First-principles data

When Sr4Ti3O10 in the Ruddlesden-Popper structure ((001) film at -1% biaxial strain, space group Cmce, the ideal Ruddlesden-Popper cell's axes a ≤ b, single domain at 0 K and fixed strain) is calculated with GGA-PBEsol (remark: the same calculation in r2SCAN+rVV10 missed its lab check), the effective out-of-plane k value over ±1 MV/cm is 45.6, the through-thickness polarization induced by a 1 MV/cm field is 3.95 μC cm⁻² and the capacitive energy density at 1 MV/cm (E ⊥ film plane) is 1.97 J/cm³.

We ran HSE06 on r²SCAN geometries on an O atom (bonded to 2 In, 1 Ga and 1 Zn; 3.93 Å from the defect) at interstitial H (charge -1; as H on metal; nearest metals In at 1.8 Å, In at 2.2 Å, Ga at 2.9 Å, In at 3.0 Å and Zn at 3.7 Å) in a-InGaZnO (In:Ga:Zn = 3:1:1) (remark: such values missed their lab check; a learned potential made the glass; usually not the lowest form at this charge; includes a lasting rearrangement of the glass) and found that its ¹⁷O NMR quadrupolar coupling parameter C_Q is -2.16 MHz.

When molecular N2 trapped interstitially in an amorphous In/Ga/Zn oxide, In:Ga:Zn = 3:1:2 (next to a void, where at charge 0 it settles as molecular N2, both N atoms lacking metal bonds, Fermi level at the bottom of the conduction band, N2 gas as the reference state) is calculated with DD-PBE0 (remark: a learned potential made the glass; not checked against measurements; without dispersion; one site in one model), the energy required to form the defect in charge state 0 is 0.89 eV.

We ran r²SCAN+rVV10 on a free-standing (-111) film of 2 cation layers cut from monoclinic (P21/c) HfO2 (with 4 × (O replaced by 2 F) on each face per 44 Å² cell) (remark: not checked against measurements; it may have no barrier to the lower form; only metastable; the k-mesh can miss a band edge) and found that its mean ionization potential (IP) of the top and bottom surfaces is 10.06 eV, its χ (mean of both faces) is 4.58 eV and its calculated band gap Eg (counting any surface states) is 5.48 eV.

When the H-transfer step from adsorbed HCOOH to the Mo(321) surface, HCOOH* → HCOO* + H* is calculated with RPBE//rev-vdW-DF2, the reaction barrier measured from the adsorbed reactant is 1.07 eV and the Ea,app (from the gas-phase reactant) is 0.00 eV.

We ran HSE06 on r²SCAN geometries on an O atom (bonded to 3 In; 3.32 Å from the defect) at interstitial H (charge -1; as H on metal; nearest metals Ga at 1.6 Å, In at 2.9 Å, Zn at 2.9 Å, In at 3.1 Å and Zn at 3.1 Å) in amorphous InGaZnO4 of low density (4.75 g/cm³) (remark: such values missed their lab check; a learned potential made the glass; the structure isn't a minimum in HSE06; usually not the lowest form at this charge; includes a lasting rearrangement of the glass) and found that its ¹⁷O NMR quadrupolar coupling parameter C_Q is 3.12 MHz.

When wz-GaN with a cation-site Sb concentration of 16.7% (unstressed single-domain crystal, disorder represented by a single Ga40Sb8N48 quasirandom cell) is calculated with r²SCAN (remark: not checked against measurements; the gap is narrow, which makes responses unsure), the stiffness coefficient C11 is 286 GPa, the stiffness coefficient C12 is 104 GPa, the stiffness coefficient C13 is 92 GPa, the stiffness coefficient C33 is 305 GPa and the stiffness coefficient C44 is 78 GPa.

When the reaction Al(C2H5)Cl* → Al(C2H5)* + Cl* on Al/Ni-terminated NiAl(110) is calculated with harmonic transition-state theory on r²SCAN+rVV10//rev-vdW-DF2 (remark: the same calculation in rev-vdW-DF2 missed its lab check on barriers; no saddle was found on the path), the log₁₀ of the forward rate constant kf (s⁻¹) at 200 °C is 9.5, the log₁₀ of the forward rate constant kf (s⁻¹) at 300 °C is 10.2 and the log₁₀ of the forward rate constant kf (s⁻¹) at 400 °C is 10.7.

We ran HSE06 on r²SCAN+rVV10 geometries on tetragonal (P42/nmc) HfO2 with Y on 6.25% of the cation sites, compensating vacancies on 1.56% of the O sites and uncompensated vacancies on 3.12% of the O sites (stress-free, one quasi-random Hf30Y2O61 cell) (remark: the same calculation in r2SCAN+rVV10 missed its lab check; an electronic state is unsure) and found that its relative energy with respect to the ferroelectric Pca2_1 phase is 22.5 meV per formula unit.

When the reaction SiClI3* → SiI3* + Cl* on Si-terminated tetragonal MoSi2(112) is calculated with r²SCAN+rVV10//rev-vdW-DF2 (remark: the same calculation in rev-vdW-DF2 missed its lab check; the barrier may be far too high, as the path may not begin at the reactant's lowest pose; DFT didn't follow the whole path; an earlier saddle may be higher), the Ea,app (from the gas-phase reactant) is -0.93 eV.

When the reaction MoBr2(CO)2(g) + e⁻ → MoBr2(CO)⁻(g) + CO(g) is calculated with CCSD(T)//ωB97X-D3(BJ) (remark: not checked against measurements), the thermochemical threshold Eth(0 K) is -0.92 eV.

When the reaction SiH3Me → SiH2Me* + H* (SiH3Me = methylsilane) on clean silicon (100) surface with p(2×2) ordering of buckled dimers (1.18 nm² supercell, gas pressure 10 Pa) is calculated with transition-state theory on rev-vdW-DF2//r²SCAN+rVV10 (remark: this method missed its lab check on sticking probabilities; a lower path may exist), the log10 of the site-normalized net reaction rate in s⁻¹ at 150 °C, with competing channels neglected is 2.7, the log10 of the site-normalized net reaction rate in s⁻¹ at 250 °C, with competing channels neglected is 2.3, the log10 of the site-normalized net reaction rate in s⁻¹ at 350 °C, with competing channels neglected is 2.1 and the log10 of the site-normalized net reaction rate in s⁻¹ at 450 °C, with competing channels neglected is 1.9.

We ran harmonic transition-state theory on r²SCAN+rVV10//rev-vdW-DF2 on ring-opening reaction of cyclo[CCCH(O)CHCHCH]* to adsorbed CHCHCHCCCHO over Ru(10-11) (remark: the same calculation in rev-vdW-DF2 missed its lab check on barriers) and found that its log₁₀ of the forward rate constant kf (s⁻¹) at 200 °C is 6.8, its log₁₀ of the forward rate constant kf (s⁻¹) at 300 °C is 8.0, its log₁₀ of the forward rate constant kf (s⁻¹) at 400 °C is 8.8 and its log10 kr (s⁻¹) for the reverse reaction at 300 °C is -0.4.

When [Cu(C6H6NO6)(H2O)]²⁻ in aqueous solution (roughly tetrahedral, singlet, ligand bound by 1 amine N and 2 carboxyl O; ligand, in any protonation state: nitrilotriacetate) is calculated with ωB97M-V/SMD//B3LYP-D4 with no outer waters, the highest occupied MO energy is -7.629 eV, the LUMO level (possibly a diffuse orbital) is 0.815 eV, the continuum solvation energy is -751.5 kJ/mol and the molecular dipole moment referenced to the center of mass is 3.56 D.

When a vacancy on the oxygen sublattice (VO) in sinoite (disilicon dinitride oxide) (total magnetic moment 1 μB for q = +1 and 0 μB for q = 0) is calculated with r²SCAN (remark: one charge is never the lowest (negative U); this method missed its lab check), the (+1/0) level relative to the valence band maximum is 0.44 eV and the (+1/0) level's depth below the conduction band minimum is 5.19 eV.

We ran B3LYP-D4/C-PCM with no outer waters on aqueous [Cu(NO3)(OH)]⁻ (linear, singlet, ligand bound by 1 O; ligand, in any protonation state: nitrate) and found that its Cu–O(ligand) distance is 1.910 Å and its Cu–OH distance is 1.840 Å.